Simulation summary

- aqueous [V(OH)(H2O)5]⁺ ion, geometry: octahedral, multiplicity: 4: ωB97M-V/SMD//B3LYP-D4 with no outer waters intrinsic atomic orbital partial charge on vanadium 1.13 e, average net charge per water ligand from IAO population analysis 0.12 e, net IAO charge on coordinated hydroxide -0.75 e, q_IAO(most positive H) 0.431 e, unpaired spin population on the V atom 2.94
- [VF7]²⁻ in aqueous solution, pentagonal bipyramid, 2S+1 = 1: ωB97M-V/SMD//B3LYP-D4 with no outer waters intrinsic atomic orbital partial charge on vanadium 1.80 e, average intrinsic atomic orbital (IAO) charge per F ligand -0.54 e
- [VO(C2H3O2)(OH)2(H2O)](aq), distorted octahedral, singlet, ligand bound by 2 carboxyl O; ligand, in any protonation state: acetate: ωB97M-V/SMD//B3LYP-D4 with no outer waters intrinsic atomic orbital partial charge on vanadium 1.48 e, intrinsic atomic orbital charge on the acetate ligand -0.50 e, average OH ligand charge (IAO) -0.33 e, aqua ligand charge (IAO) 0.09 e, IAO partial charge on the oxo oxygen -0.42 e, q_IAO(most positive H) 0.425 e
- aqueous [VOCl(OH)(H2O)3]⁺ ion, singlet state, distorted octahedral geometry: ωB97M-V/SMD//B3LYP-D4 with no outer waters intrinsic atomic orbital partial charge on vanadium 1.40 e, IAO partial charge on coordinated Cl -0.41 e, average net charge per water ligand from IAO population analysis 0.18 e, IAO partial charge on the oxo oxygen -0.33 e, net IAO charge on coordinated hydroxide -0.21 e, q_IAO(most positive H) 0.454 e